Q: What does r2SCAN+rVV10 give for a free-standing (111) film of 5 cation layers cut from polar orthorhombic (Pca21) ZrO2 (polar axis c, with 2 × (O replaced by 2 F) on each face per 46 Å² cell) (remark: not checked against measurements; includes the effect of the field from its faces' net charge; it may have no barrier to the lower form; only metastable)?
A: The excess stress per surface in the direction of the 7.17 Å cell edge (positive values tensile) is -0.47 N/m, the excess in-plane normal force per unit width per face perpendicular to the 7.17 Å cell edge (positive in tension) is 0.97 N/m and the magnitude of the shear component of the excess stress per face along the 7.17 Å axis is 0.53 N/m.